YZn2Ga2 (space group I4/mmm), La substituting for Y, 11.1% La by r2SCAN → ⟨d_NN⟩ (dopant site, 16-fold coordination) 3.279 Å, lattice volume change on a per-atom basis 1.165 %
intermetallic Ag₄SnBi (space group F4̄3m, #216), silicon-on-bismuth substitution (Si_Bi), 1 of 4 replaced by r2SCAN → ⟨d_NN⟩ (dopant site, 16-fold coordination) 3.356 Å, lattice volume change on a per-atom basis -1.423 %